First-principles data

We ran HSE06 on La8Ga2Ti2O19 (space group Pm) and found that its calculated smallest valence-to-conduction band separation at the same k-point is 4.20 eV.
When aluminium arsenite (space group R-3) is calculated with optB86b-vdW, the calculated smallest valence-to-conduction band separation at the same k-point is 4.31 eV.
We ran HSE06 on K2SrNb6Cl18 (space group R-3) and found that its calculated smallest valence-to-conduction band separation at the same k-point is 1.64 eV, its calculated Eg (with SOC) is 1.62 eV, its density is 3.33 g/cm3 and its energy above the lowest-energy combination of other phases is -6 meV per atom.
When Zn2GeSiN4 (space group P21) is calculated with HSE06, the calculated smallest valence-to-conduction band separation at the same k-point is 4.13 eV and the calculated Eg (with SOC) is 4.13 eV.
We ran HSE06 on SnIr2O6 (space group C2/m) and found that its calculated smallest valence-to-conduction band separation at the same k-point is 1.56 eV.
We ran HSE06 on K5La4Si4O16F (space group I-4) and found that its calculated smallest valence-to-conduction band separation at the same k-point is 6.92 eV.
When Sr2BeO3 (space group Cmce) is calculated with HSE06, the calculated smallest valence-to-conduction band separation at the same k-point is 5.67 eV.
We ran HSE06 on CuGa2AsTe2 (space group I-4m2) and found that its calculated smallest valence-to-conduction band separation at the same k-point is 0.94 eV and its calculated Eg (with SOC) is 0.75 eV.
When ZnAlAsSe (space group Pmn21) is calculated with HSE06, the calculated smallest valence-to-conduction band separation at the same k-point is 2.42 eV, the calculated Eg (with SOC) is 2.35 eV, the density is 4.44 g/cm3 and the energy above the lowest-energy combination of other phases is 5 meV per atom.
When Rb2Zn5As4 (space group Cmcm) is calculated with HSE06, the calculated smallest valence-to-conduction band separation at the same k-point is 1.43 eV.
We ran HSE06 on O3-NaScO2 and found that its calculated smallest valence-to-conduction band separation at the same k-point is 6.58 eV, its density is 3.55 g/cm3 and its energy above the lowest-energy combination of other phases is -186 meV per atom.
When Sc2O3 (space group R-3c) is calculated with SCAN, the calculated smallest valence-to-conduction band separation at the same k-point is 4.86 eV. In the lab, Sc2O3 (Ia-3) shows a band gap of 5.7 eV.